{"formula": "RhPt2Cd", "sg": "C2/m", "xc": "PBEsol+DMFT", "max. long-lived d moment (PM state) [μ_B]": 0.144, "maximum equal-time d-shell moment [μ_B]": 1.254, "quasiparticle mass enhancement": 1.121}
{"formula": "FeCo2PdN", "sg": "P4/mmm", "xc": "PBEsol+DMFT", "max. long-lived d moment (PM state) [μ_B]": 2.517, "maximum equal-time d-shell moment [μ_B]": 2.761}
{"formula": "hexagonal Fe3Sn", "case": "-1% uniaxial strain along [1-100]", "xc": "PBEsol+DMFT", "max. long-lived d moment (PM state) [μ_B]": 1.922, "maximum equal-time d-shell moment [μ_B]": 2.396}
{"formula": "Cu3Au-type NbIr3", "xc": "PBEsol+DMFT", "max. long-lived d moment (PM state) [μ_B]": 0.020, "maximum equal-time d-shell moment [μ_B]": 1.692, "quasiparticle mass enhancement": 1.010}